Calculated properties

Q: What does r2SCAN ΔSCF on r2SCAN+rVV10 geometries give for an N atom (bonded to 2 C and Si) of intact adsorbed SiH(NMe2)3 on bare AlN(10-10) (coverage 1.08 per nm²) (remark: its lab check passed, but had no case like this; at best metastable, as a reacted form is lower)?
A: The core-level N 1s binding energy (from the vacuum level of the adsorbate-free surface, calibrated to one measured line) is 405.14 eV, the core-level N 1s binding-energy shift (relative to the substrate's own line) is 4.03 eV, the initial-state part of the N 1s shift (relative to the substrate's own line) is 3.02 eV and the final-state (screening) part of the N 1s shift (relative to the substrate's own line) is 1.01 eV.

Q: What does RPBE ΔSCF on r2SCAN+rVV10 geometries give for an N atom (in a molecule with no bond to the surface; bonded to H and 3 C; donating an H bond to O) of intact adsorbed NMe3 on TiN(111), with a full layer of O in the places of the next N, and H on one O in three (coverage 1.08 per nm²) (remark: its lab check passed, but had no case like this; an idealized termination; the hole is probably overscreened in this small cell; a charge-transfer final state, so the main line may lie higher)?
A: The core-level N 1s binding energy (from the Fermi level, calibrated to one measured line) is 402.62 eV and the core-level N 1s binding-energy shift (relative to the substrate's own line) is 5.40 eV.

Task: estimate the HSE06 ΔSCF on r2SCAN+rVV10 geometries result for an N atom (in C8H25HfN4; bonded to 2 C and Hf, and to Hf of the surface) of reacted Hf(NMe2)4 (turned into C8H25HfN4 (with H from the slab, on Hf and O)) on HfO2(001) (monoclinic, hydroxylated, bridging OH at 7.6 nm⁻²) (θ = 0.95 nm⁻²) (remark: its lab check passed, but had no case like this; other products may be lower).
Answer: core-level N 1s binding energy (from the vacuum level of the adsorbate-free surface, calibrated to one measured line) 402.99 eV

Task: estimate the RPBE ΔSCF on r2SCAN+rVV10 geometries result for an N atom (bonded to H and 2 C, and to Al of the surface) of intact adsorbed HNEt2 on bare NiAl(110) (coverage 1.08 per nm²) (remark: its lab check passed, but had no case like this).
Answer: core-level N 1s binding energy (from the Fermi level, calibrated to one measured line) 400.00 eV

Q: What does r2SCAN ΔSCF on r2SCAN+rVV10 geometries give for an N atom (bonded to 3 C and Al) of intact adsorbed AlH3(NEtMe2) on α-cristobalite SiO2(101) with 4.9 single silanols per nm² (coverage 0.61 per nm²) (remark: its lab check passed, but had no case like this)?
A: The core-level N 1s binding energy (from the vacuum level of the adsorbate-free surface, calibrated to one measured line) is 405.83 eV.

Q: What does RPBE ΔSCF on r2SCAN+rVV10 geometries give for an N atom (in C8H22MoN4; bonded to 2 C and Mo) of reacted Mo(NMe2)4 (split into C8H22MoN4 (on W) and 2 × H (on W)) on bare W(110) (coverage 0.88 per nm²) (remark: its lab check passed, but had no case like this; other products may be lower; a charge-transfer final state, so the main line may lie higher)?
A: The core-level N 1s binding energy (from the Fermi level, calibrated to one measured line) is 397.26 eV.

Task: estimate the PBEsol ΔSCF on r2SCAN+rVV10 geometries result for an N atom (bonded to 2 H and C, and to Si of the surface; donating an H bond to Cl) of intact adsorbed BuNH2 on Si(100)-(2×1), with one Cl on each dimer atom (coverage 0.85 per nm²).
Answer: core-level N 1s binding energy (from the vacuum level of the adsorbate-free surface, calibrated to one measured line) 406.10 eV

Q: What does PBEsol ΔSCF on r2SCAN+rVV10 geometries give for an N atom (bonded to H, C and N) of intact adsorbed benzotriazole on bare RuAl(110) (coverage 1.00 per nm²) (remark: its lab check passed, but had no case like this)?
A: The core-level N 1s binding energy (from the Fermi level, calibrated to one measured line) is 400.25 eV.

Task: estimate the PBEsol ΔSCF on r2SCAN+rVV10 geometries result for a surface N atom (bonded to 2 Si; 0.2 Å below the surface's top heavy atom; one of 9 alike) of bare β-Si3N4(0001) (remark: its lab check passed, but had no case like this; the surface is metastable, as it has a lower form).
Answer: core-level N 1s binding energy (from the vacuum level, calibrated to one measured line) 401.93 eV and core-level N 1s binding-energy shift (relative to the substrate's own line) -0.88 eV

Task: estimate the HSE06 ΔSCF on r2SCAN+rVV10 geometries result for an N atom (in C10H31N5Ta; bonded to H, 2 C and Ta; donating an H bond to O) of reacted Ta(NMe2)5 (turned into C10H31N5Ta (with H from the slab, on O)) on a-Al2O3 (7.2 OH/nm²) (θ = 0.45 nm⁻²) (remark: its lab check passed, but had no case like this; one small patch, and a learned potential made the glass; the surface is metastable, as it has a lower form; other products may be lower).
Answer: core-level N 1s binding energy (from the vacuum level of the adsorbate-free surface, calibrated to one measured line) 404.61 eV

Q: What does r2SCAN ΔSCF on HSE06 geometries give for an added N atom (bonded to 2 H at 1.01 Å and 1 Si at 1.72 Å; 0.6 Å into the amorphous SiO2 from the interface) at a Si dangling bond (backed by three Si, a model of the Pb1 centre) with added NH2 (charge 0; 0.6 Å into the amorphous SiO2 from the interface) in a stack of SiO2 on (001) silicon (remark: atoms' shifts narrowly missed their lab check; one small model of the interface)?
A: The core-level N 1s binding energy (from the valence band maximum of Si, calibrated to one measured line) is 397.69 eV.

Task: estimate the PBEsol ΔSCF on r2SCAN+rVV10 geometries result for an N atom (bonded to 2 C and Ti) of intact adsorbed Ti(NMe2)4 on bare Ir(111) slab (θ = 0.98 nm⁻²) (remark: its lab check passed, but had no case like this; the hole is probably overscreened in this small cell; a charge-transfer final state, so the main line may lie higher).
Answer: core-level N 1s binding energy (from the Fermi level, calibrated to one measured line) 397.87 eV

Q: What does r2SCAN ΔSCF on r2SCAN+rVV10 geometries give for an N atom (bonded to 2 C and Ta; one of 3 alike) of gaseous (tert-butylimido)tris(dimethylamido)tantalum (Ta(NtBu)(NMe2)3) (molecule in isolation) (remark: its lab check passed, but lacked some of these elements)?
A: The core-level N 1s binding energy (from the vacuum level, calibrated to one measured line) is 403.18 eV, the core-level N 1s binding-energy shift (relative to N bonded to 3 H in gaseous NH3) is -2.34 eV, the initial-state part of the N 1s shift (relative to N bonded to 3 H in gaseous NH3) is -0.01 eV and the final-state (screening) part of the N 1s shift (relative to N bonded to 3 H in gaseous NH3) is -2.33 eV.

Q: What does r2SCAN ΔSCF on r2SCAN+rVV10 geometries give for an N atom (bonded to 2 C and Hf; one of 2 alike) of intact adsorbed HfCp(NMe2)3 on amorphous InGaZnO4 with 6.9 OH per nm² (coverage 0.86 per nm²) (remark: its lab check passed, but had no case like this; one small patch, and a learned potential made the glass; the surface is metastable, as it has a lower form)?
A: The core-level N 1s binding energy (from the vacuum level of the adsorbate-free surface, calibrated to one measured line) is 402.57 eV.

Q: What does r2SCAN ΔSCF on r2SCAN+rVV10 geometries give for an N atom (bonded to 2 H, and to 2 Mo of the surface) of intact adsorbed NH2 on bare Mo(110) slab (θ = 0.89 nm⁻²)?
A: The core-level N 1s binding energy (from the Fermi level, calibrated to one measured line) is 397.99 eV.

Task: estimate the PBEsol ΔSCF on r2SCAN+rVV10 geometries result for an N atom (bonded to 2 H and C, and to Si of the surface) of intact adsorbed tBuNH2 on clean Si-Co-Si trilayer-terminated CoSi2(111) (θ = 0.91 nm⁻²) (remark: its lab check passed, but had no case like this).
Answer: core-level N 1s binding energy (from the Fermi level, calibrated to one measured line) 400.24 eV